Computed values

At the r²SCAN level, Ni1 Pd1 Sr1 Zn1 in R3m shows an absorption of a small sphere in water (400 to 700 nm) of 22 μm²/μm³ and an absorption of a small sphere in water (700 to 1350 nm) of 7.9 μm²/μm³.
According to r²SCAN, Ca8Mg2Al in Imm2 has an absorption of a small sphere in water (400 to 700 nm) of 50 μm²/μm³ and an absorption of a small sphere in water (700 to 1350 nm) of 6.1 μm²/μm³.
At the r²SCAN level, As1 Pt4 Sb3 Sr2 in P-4m2 shows an absorption of a small sphere in water (400 to 700 nm) of 26 μm²/μm³ and an absorption of a small sphere in water (700 to 1350 nm) of 6.2 μm²/μm³.
At the r²SCAN level, MnFe2B4 in Immm shows an absorption of a small sphere in water (400 to 700 nm) of 15 μm²/μm³ and an absorption of a small sphere in water (700 to 1350 nm) of 4.7 μm²/μm³.
According to r²SCAN, Al2 Ru3 Zr1 in P4/mmm has an absorption of a small sphere in water (400 to 700 nm) of 11 μm²/μm³ and an absorption of a small sphere in water (700 to 1350 nm) of 10 μm²/μm³.
According to r²SCAN, Ga2 Sc3 Zn3 in Cmcm has an absorption of a small sphere in water (400 to 700 nm) of 20 μm²/μm³ and an absorption of a small sphere in water (700 to 1350 nm) of 5.3 μm²/μm³.
At the r²SCAN level, Ca3 Pd2 Rh1 in Cmmm shows an absorption of a small sphere in water (400 to 700 nm) of 37 μm²/μm³ and an absorption of a small sphere in water (700 to 1350 nm) of 4.9 μm²/μm³.
According to r²SCAN, Ag4 In3 Sr2 Zn1 in P-4m2 has an absorption of a small sphere in water (400 to 700 nm) of 36 μm²/μm³ and an absorption of a small sphere in water (700 to 1350 nm) of 3.6 μm²/μm³.
At the r²SCAN level, Fe5 Ta4 Ti1 in P4/mmm shows an absorption of a small sphere in water (400 to 700 nm) of 10 μm²/μm³ and an absorption of a small sphere in water (700 to 1350 nm) of 4.8 μm²/μm³.
According to r²SCAN, In1 Mg1 Pd1 Sn1 in P3m1 has an absorption of a small sphere in water (400 to 700 nm) of 14 μm²/μm³ and an absorption of a small sphere in water (700 to 1350 nm) of 4.9 μm²/μm³.
According to r²SCAN, N6 Sc5 Ti1 in C2/m has an absorption of a small sphere in water (400 to 700 nm) of 6.2 μm²/μm³ and an absorption of a small sphere in water (700 to 1350 nm) of 20 μm²/μm³.
At the r²SCAN level, Fe2 La3 N3 Si2 in I4/mmm shows an absorption of a small sphere in water (400 to 700 nm) of 14 μm²/μm³ and an absorption of a small sphere in water (700 to 1350 nm) of 6.9 μm²/μm³.